At the DFT-LDA level, a substitutional selenium impurity at the arsenic site in a sheet of AsBrZn2 (1 in 9) (remark: doubtful) shows a net spin moment of the cell of 0.500 μB and a largest spin moment on one atom of 0.128 μB.
According to SCAN, a neutral zinc antisite on the cadmium site in tetragonal ordered Cd0.5Zn0.5O (P-4m2, tetragonal) (32-atom cell, from the pure elements) (remark: doubtful: it includes the strain energy of another functional's geometry) has a defect formation energy of -1.2 eV.
At the DFT (PBEsol) level, a substitutional arsenic impurity at the germanium site (site 2 of 6) in triclinic ordered Ge0.6Si0.4 (P1, triclinic) (1 in 18) shows a lattice constant a of 3.941 Å, a lattice constant b of 5.591 Å, a lattice constant c of 10.47 Å, a mean distance from the doped site to its 4 nearest neighbours of 2.472 Å and a change in volume per atom of 0.506 %.
At the PBE+D3(BJ) level, a substitutional chlorine impurity at the sulfur site (site 3 of 4) in trigonal Mo4S4SeTe3 (P3m1, trigonal) (8.33% Cl) (remark: doubtful) shows a density of states within about 0.4 eV of the Fermi level of 0.158 states/eV per atom.
According to PBE+D3(BJ), a free-standing 2D crystal of rhombohedral Sb2SeTe2 (R3m, rhombohedral) (1 layer) has a mean distance to the nearest neighbour of 2.947 Å, a height between the outermost atoms of 7.287 Å and a lattice constant a of 4.157 Å.
According to DFT (PBEsol), tetragonal MoNTi(110) surface (I41md, tetragonal) (5.9 Å film) has a work function of 3.6 eV.
According to HSE06@PBE, monoclinic ordered Ge0.5Si0.5O2(001) surface (P21, monoclinic) (7.0 Å film) has a calculated band gap of 4.9 eV.
According to r²SCAN+D3(BJ), a sheet of Ge2CO2 (I-4m2) (1 layer) has a mean distance to the nearest neighbour of 1.830 Å, a height between the outermost atoms of 4.144 Å and a lattice constant a of 3.100 Å.
At the PET-MAD-S 1.6 (machine-learned potential) level, the (010) surface of Ga (Cmce) (15.3 Å film) shows a surface energy of 1.0 J/m2. Experiment gives Ga (Cmce) a mean surface energy of 0.767 J/m² (283 to 293 K).
At the DFT-LDA level, a neutral zinc monovacancy in cubic spinel zinc indate (28-atom cell) (remark: doubtful) shows a calculated widest gap near the Fermi level of 1.407 eV.
At the HSE06@PBE level, a free-standing 2D crystal of CdI2-type magnesium bromide (P-3m1, trigonal) (2 layers) shows a calculated band gap of 5.9 eV. Measurements on bulk MgBr2 (P-3m1) find a band gap of 8.2 eV.
According to B3LYP, a neutral silicon monovacancy in monoclinic Ge2Si (C2/m, monoclinic) (under +0.5% of biaxial strain in the (001) plane ({311} on the underlying cubic axes), 36-atom cell) (remark: doubtful) has a net spin moment of the cell of 2 μB.
According to DFT (PBE), the (100) surface of Pd2GeSi (P21) (9.8 Å film) has a work function of 4.5 eV.
According to HSE06@PBE, rhombohedral antimony sulfide (Sb2S3) (R-3m, rhombohedral) has a calculated band gap of 0.6 eV. Experiment gives Sb2S3 (stibnite, Pnma) a band gap of 1.72 eV.
According to DFT (PBEsol), a neutral arsenic monovacancy (site 2 of 4) in triclinic Al7As4GaSb4 (P1, triclinic) (32-atom cell, from the pure elements) (remark: doubtful: it relaxed to a cell whose proportions differ from the given one's by over 8%) has a defect formation energy of 3.1 eV.
At the PBE+D3(BJ) level, a free-standing 2D crystal of trigonal Pt3S8Sn (P-3m1, trigonal) (2 layers) (remark: doubtful) shows a mean electron mass of 0.39 m_e.